Simulation summary

formula, case, functional, remark, result
oxygen vacancy near the interface of silicon (001) with Si₄O₅N₂, "0.3 Å into the amorphous Si4O5N2 from interface 1, total charge 0, reaction: Si-Si + H2S → Si-SH + H-Si", HSE, one path at one site in one model; not checked against measurements, forward barrier 2.25 eV; reverse barrier 2.32 eV; reaction energy (final less initial state) -0.07 eV
"near-interfacial V_O in an amorphous Al₂O₃/SiO₂ bilayer, both layers amorphous", "0.5 Å into the amorphous Al2O3 from interface 2, total charge +1, reaction: H in the O vacancy → the vacancy + H on a nearby anion", HSE, one path at one site in one model; not checked against measurements, forward barrier 2.30 eV; reverse barrier 1.32 eV; reaction energy (final less initial state) 0.98 eV
O vacancy near the o-Hf₀.₅Zr₀.₅O₂(100)/a-Al₂O₃ interface, "2.1 Å into the orthorhombic Hf0.5Zr0.5O2 from interface 1, total charge +1, reaction: H in the O vacancy → the vacancy + H on a nearby anion", r²SCAN, one path at one site in one model; not checked against measurements, forward barrier 3.05 eV
an O vacancy near the interface of monoclinic HfO2(001) on amorphous SiO2, "0.5 Å into the monoclinic HfO2 from interface 2, total charge 0, reaction: the O vacancy + H2 → 2 H on its cations", r²SCAN, one path at one site in one model; the start is hardly a minimum; not checked against measurements, forward barrier 0.02 eV; reaction energy (final less initial state) -2.49 eV
singly coordinated O bonded to one Al near the a-Al₂O₃/monolayer MoS₂ interface, "0.9 Å into the amorphous Al2O3 from interface 2, total charge 0, reaction: O-H + H′2 → O-H′ + HH′", HSE06+D3(BJ), one path at one site in one model; not checked against measurements, forward barrier 1.72 eV; reverse barrier 1.72 eV; reaction energy (final less initial state) 0.00 eV
N3≡Si• dangling bond near the Si₃N₄/Al₀.₂₅Ga₀.₇₅N polar-face interfaces, "1.0 Å into the amorphous Si3N4 from interface 2, the N face, (000-1), of Al0.25Ga0.75N against Si3N4, total charge 0, reaction: Si-H + HCl → Si-Cl + H2", RPBE, one path at one site in one model; not checked against measurements, forward barrier 0.48 eV; reverse barrier 0.65 eV; reaction energy (final less initial state) -0.18 eV
Si dangling bond (Si₂Ge back-bonds) near the interface of SiO₂ with Si₀.₇₅Ge₀.₂₅(110) strained to the Si lattice, "0.8 Å into the Si0.75Ge0.25 from interface 2, total charge +1, reaction: Si-H + H in a bond of the channel → bare Si + H2", HSE, "one path at one site in one model; an end point may not be fully relaxed; more than one step, with one saddle converged; the reactants have a lower arrangement; this method missed its lab check", forward barrier 0.66 eV
dangling bond of Si3≡Si• type near the Si(001)/HfO₂ interface, "0.7 Å into the Si from interface 2, the lower (001) face of Si against HfO2, total charge 0, reaction: Si-H + H2O → Si-OH + H2", HISS, "one path at one site in one model; an end point may not be fully relaxed; more than one step, with one saddle converged; not checked against measurements", forward barrier 0.85 eV